DFT results

Within hybrid DFT (HSE06), the (Y_Hf + S_O) complex in monoclinic hafnium dioxide (charge 0, spin 1/2, on the O site with 3 Hf at a mean 2.08 Å, about C1 symmetry, nucleus: Hf with 6 O at 2.05 to 2.24 Å and 1 S at 2.44 Å, 2.44 Å from the atom with the most spin) (remark: this charge is never the stable one; the isotropic part lacks core polarization) is found to have an isotropic hyperfine coupling constant of ¹⁷⁷Hf of 6.89 MHz and a dipolar ¹⁷⁷Hf hyperfine coupling constant T (A∥ = a_iso + 2T) of 2.87 MHz.
Within r²SCAN on HSE06 geometries, the (Si_Hf + Al_Si) complex in tetragonal hafnium orthosilicate (space group I41/amd, #141) (charge -2, spin 1/2, about C1 symmetry, nucleus: Hf with 8 O at 2.07 to 2.25 Å, 3.15 Å from the atom with the most spin) (remark: the isotropic part lacks core polarization) is found to have an isotropic hyperfine coupling constant of ¹⁷⁷Hf of 4.79 MHz and a dipolar ¹⁷⁷Hf hyperfine coupling constant T (A∥ = a_iso + 2T) of 0.28 MHz.